First-principles data

Ru3Ge4Sb3 in Im-3m by r2SCAN with spin-orbit coupling => E_inv (r2SCAN, negative for inverted bands) 0.06 eV
germanium selenide in R-3m by r2SCAN with spin-orbit coupling => E_inv (r2SCAN, negative for inverted bands) 0.33 eV
LaAsTe in Pnma by r2SCAN with spin-orbit coupling => E_inv (r2SCAN, negative for inverted bands) 0.25 eV
HgCdTe2 in Cmmm by r2SCAN with spin-orbit coupling => E_inv (r2SCAN, negative for inverted bands) 0.19 eV
lead palladium oxide in Imma by r2SCAN with spin-orbit coupling => E_inv (r2SCAN, negative for inverted bands) 0.73 eV
chalcopyrite CdSnAs2 in I-42d by r2SCAN with spin-orbit coupling => E_inv (r2SCAN, negative for inverted bands) -0.09 eV
TlAgO2 in P63/mmc by r2SCAN with spin-orbit coupling => E_inv (r2SCAN, negative for inverted bands) 0.05 eV
Cd3SeS2 in I4/mmm by r2SCAN with spin-orbit coupling => E_inv (r2SCAN, negative for inverted bands) 1.43 eV
Sr2Pb in P63/mmc by r2SCAN with spin-orbit coupling => E_inv (r2SCAN, negative for inverted bands) -1.23 eV
Ge3SeS2 in P21/m by r2SCAN with spin-orbit coupling => E_inv (r2SCAN, negative for inverted bands) -0.01 eV
Hg3SeS2 in P42/mnm by r2SCAN with spin-orbit coupling => E_inv (r2SCAN, negative for inverted bands) -0.19 eV